Simulation summary

formula & functional & energy depth of the first captured electron [eV] & structural relaxation energy associated with the first electron [eV] & optical trap energy of the first electron [eV] & binding energy [eV] \\
\hline
Sn–F–Sc complex in polar HfO$_2$ (3-fold coordinated F, Δμ(O) = −2 eV) & VASP (HSE06 single points, Freysoldt) & 1.57 & 1.41 & 2.98 & 0.262 \\